At the SevenNet-0 (machine-learned potential) level, a neutral Fe vacancy (site 2 of 2) in Fe2Pt3Ni3 [Pmm2] (32-atom cell, from the pure elements) shows a ΔE_f of 1.15 eV.
According to MACE-MPA-0 (machine-learned potential), neutral W on the Nb site (W_Nb) in CrNbP2W2 [P4mm] (24-atom supercell, elemental reference states) has a ΔE_f of 0.79 eV.
According to revTPSS, a neutral Sb-site vacancy (V_Sb) in Na4PtRuSb4 [P-1] (30-atom supercell, elemental reference states) (remark: doubtful: it includes the strain energy of another functional's geometry) has a ΔE_f of 1.67 eV.
According to PBE+D3, a neutral O-site vacancy (V_O) in α-quartz GeO2 (Ge-rich case, periodic cell with 27 atoms) (remark: doubtful: it includes the strain energy of another functional's geometry) has a ΔE_f of 0.34 eV.
According to DFT (PBE), a neutral Al-site vacancy (V_Al) (6-fold site) in AgAl5S8 [F-43m] (28-atom supercell, elemental reference states) has a ΔE_f of 4.98 eV.
According to DFT (PBE), the neutral H interstitial (H_i) in rutile O2Rh (O-rich case, periodic cell with 24 atoms) (remark: doubtful: it includes the strain energy of another functional's geometry) has a ΔE_f of -0.63 eV.
At the rSCAN level, a neutral Mo-site vacancy (v_Mo) (site 1 of 2) in Mo3N4V [P-3m1] (32-atom supercell, elemental reference states) (remark: doubtful: it includes the strain energy of another functional's geometry) shows a ΔE_f of 1.72 eV.
At the r2SCAN meta-GGA level, a neutral Si-site vacancy (V_Si) (site 2 of 4) in C3Si2Ta [P3m1] (48-atom supercell, elemental reference states) shows a ΔE_f of 6.35 eV.